Compound & Case & Theory & Remark & Zinc-67 quadrupolar coupling C_Q [MHz] & Quadrupole asymmetry parameter η \\
\hline
amorphous InGaZnO4 (cooled at 3 K/ps) & Zn atom (bonded to 4 O; 3.69 Å from the defect) at interstitial H (charge -1; as a hydroxyl; nearest metals Zn at 2.2 Å, In at 2.6 Å, Ga at 2.6 Å, In at 2.7 Å and In at 2.8 Å) & r²SCAN & such values missed their lab check; a learned potential made the glass; metals trap two of the electrons, and in HSE06 such forms are almost never as stable as charge +1; includes a lasting rearrangement of the glass & 14.5 & 0.88 \\